Calculations on one He atom in SiOₓ (amorphous, x = 1.5, cell formula Si₄₄O₆₆) (at one cell's bottleneck, in a ring of 8 Si and 7 O atoms, centred 1.93 Å from the nearest atom of the undisturbed glass, closest contact He to O 2.25 Å) with transition-state theory on r²SCAN+rVV10 (remark: not checked against measurements; the glass is a bond-switching model; uncertain by an order of magnitude or more; a real film may be far more permeable) yield a log10 of the permeability in mol/(m s Pa) (that cell's, dilute gas, 25 °C) of -21.6, a log10 of the permeability in mol/(m s Pa) (that cell's, dilute gas, 200 °C) of -18.4, a log10 of the permeability in mol/(m s Pa) (that cell's, dilute gas, 400 °C) of -16.8 and a log10 of the permeability in mol/(m s Pa) (that cell's, dilute gas, 900 °C) of -15.1.
Calculations on one Ar atom in glassy MgAl₂O₄ with transition-state theory on rev-vdW-DF2 on r²SCAN+rVV10 geometries (remark: not checked against measurements; a learned potential made the glass; uncertain by an order of magnitude or more; a real film may be far more permeable; in some cells a lower path may be missing) yield a log10 of the permeability in mol/(m s Pa) (dilute gas, 25 °C, median over 5 cells) of -89.5, a log10 of the permeability in mol/(m s Pa) (dilute gas, 200 °C, median over 5 cells) of -61.6 and a log10 of the permeability in mol/(m s Pa) (dilute gas, 400 °C, median over 5 cells) of -47.5.
With transition-state theory on r²SCAN+rVV10, we obtain for one triplet O2 molecule in amorphous MgSiO3 (remark: not checked against measurements; a learned potential made the glass; the search can miss sites where the gas takes an electron or reacts; uncertain by an order of magnitude or more; a real film may be far more permeable; in some cells a lower path may be missing, or counted from a lower form of the glass, or the gas is partly an ion, which semilocal DFT favours) a log10 of the permeability in mol/(m s Pa) (dilute gas, 25 °C, median over 5 cells) of -60.7, a log10 of the permeability in mol/(m s Pa) (dilute gas, 200 °C, median over 5 cells) of -44.1, a log10 of the permeability in mol/(m s Pa) (dilute gas, 400 °C, median over 5 cells) of -35.5 and a log10 of the permeability in mol/(m s Pa) (dilute gas, 900 °C, median over 5 cells) of -26.8.
Calculations on one HCl molecule in fluorinated silicate glass (SiOF) containing 7 at.% F (Si₃₆F₈O₆₈ cell) (at one cell's bottleneck, in a ring of 10 Si and 10 O atoms, centred 1.74 Å from the nearest atom of the undisturbed glass, closest contact H to O 1.82 Å) with transition-state theory on r²SCAN+rVV10 (remark: not checked against measurements; the glass is a bond-switching model; may hold only below about 10^5 Pa; uncertain by an order of magnitude or more; a real film may be far more permeable) yield a log10 of the permeability in mol/(m s Pa) (that cell's, dilute gas, 25 °C) of -33.3.
With transition-state theory on r²SCAN+rVV10, we obtain for one H2O molecule in Si₃₀B₈O₇₂ glass (a borosilicate with cation ratio B:Si = 4:15) (diffusion bottleneck in a single cell, its center 2.09 Å from the closest atom of the guest-free glass, closest contact d(H–O) = 1.78 Å) (remark: not checked against measurements; the glass is a bond-switching model; may hold only below about 10^5 Pa; what the saddle joins is unconfirmed; the barrier is only a lower bound for its path; a lower path may be missing; uncertain by an order of magnitude or more; a real film may be far more permeable) a log10 of the permeability in mol/(m s Pa) (that cell's, dilute gas, 25 °C) of -19.7.
Calculations on one Ne atom in glassy SnO₂ (at one cell's bottleneck, in a ring of 5 Sn and 5 O atoms, centred 1.67 Å from the nearest atom of the undisturbed glass, closest contact Ne to O 2.22 Å) with transition-state theory on r²SCAN+rVV10 (remark: not checked against measurements; a learned potential made the glass; uncertain by an order of magnitude or more; a real film may be far more permeable) yield a log10 of the permeability in mol/(m s Pa) (that cell's, dilute gas, 25 °C) of -44.5, a log10 of the permeability in mol/(m s Pa) (that cell's, dilute gas, 200 °C) of -33.3 and a log10 of the permeability in mol/(m s Pa) (that cell's, dilute gas, 400 °C) of -27.6.